hexagonal Pt3In2 [P6_3/mmc, hexagonal], -1% [1-100] uniaxial strain by DFT-r2SCAN (remark: doubtful) => N(E) within ~0.4 eV of EF 0.208 states/eV per atom
monoclinic Au6Sn5 [C2/c, monoclinic], (001) plane strained biaxially by +1.5% by DFT-r2SCAN => N(E) within ~0.4 eV of EF 0.371 states/eV per atom, E_strain 0.607 meV per atom, mean in-plane stress (negative in compression) -0.141 GPa
trigonal B2NAs [P3m1, trigonal] by DFT (LDA) => N(E) within ~0.4 eV of EF 0.204 states/eV per atom
trigonal TaSiC2 [P3m1, trigonal], (0001) plane strained biaxially by +1.6% by DFT-r2SCAN => N(E) within ~0.4 eV of EF 0.292 states/eV per atom, E_strain 8.106 meV per atom, mean in-plane stress (negative in compression) 6.465 GPa
V6ON5 [I4/mmm] by rMS-RPBEl => N(E) within ~0.4 eV of EF 0.719 states/eV per atom
trigonal PdPtAu7 [P-31m, trigonal] by MS1 => N(E) within ~0.4 eV of EF 0.417 states/eV per atom
monoclinic In4CuO7 [C2/m, monoclinic], in the Y4CuO7 lattice by DFT-r2SCAN => N(E) within ~0.4 eV of EF 0.073 states/eV per atom
orthorhombic Mn2Pd5Si [Pbam, orthorhombic], in the Mn2Ni5Si lattice by DFT-PBEsol => N(E) within ~0.4 eV of EF 0.566 states/eV per atom, spin polarisation near the Fermi level -31.71 %, max. atomic spin moment ms 3.492 μB
hexagonal NbPd3Ge2 [P6_3/mmc, hexagonal] by DFT (LDA) => N(E) within ~0.4 eV of EF 0.710 states/eV per atom
monoclinic NbMoRu2Co2 [Cm, monoclinic], (001) plane strained biaxially by -1.5% by DFT-r2SCAN => N(E) within ~0.4 eV of EF 0.993 states/eV per atom
trigonal Zr5Se8Te2 [P3m1, trigonal], (0001) plane strained biaxially by -2% by DFT-HSE06 => N(E) within ~0.4 eV of EF 0.157 states/eV per atom
Y4GeBiSe2 [P2/m] by DFT-PBEsol => N(E) within ~0.4 eV of EF 0.285 states/eV per atom
rhombohedral BaCa3Rh6Cu2 [R3m, rhombohedral], -1.2% [0001] uniaxial strain by r2SCAN+SOC => N(E) within ~0.4 eV of EF 0.857 states/eV per atom
W3VS6Te2 [Imm2] by r2SCAN+D3(BJ) => N(E) within ~0.4 eV of EF 0.288 states/eV per atom
tetragonal PtNi8 [I4/mmm, tetragonal], non-spin-polarized by DFT-PBEsol => N(E) within ~0.4 eV of EF 2.251 states/eV per atom, energy with respect to the ferromagnetically initialized state 49.77 meV per Ni atom
orthorhombic TaZr2Ru4Ge2Si2 [Immm, orthorhombic] by DFT-HSE06 => N(E) within ~0.4 eV of EF 0.337 states/eV per atom